DFT results

H interstitial in the interfacial region of Al₂O₃ on In-terminated (001) InP, 0.3 Å into the InP from interface 2, the lower cation-terminated (001) face of InP against Al2O3, bonded to 1 O at charge +1, bonded to 1 O at charge -1
functional: HISS
remark: one site in one model; shallow levels aren't counted; includes a wider rearrangement of the stack
stable charge state across the InP band gap: 1 e